Calculated properties

Compound, Space group, Method, Remark, Hole effective mass (harmonic mean over directions) [m_e]
HgZnSTe, I2₁2₁2₁, GGA-PBEsol, doubtful: the gap is so narrow that the bands may be inverted, 0.083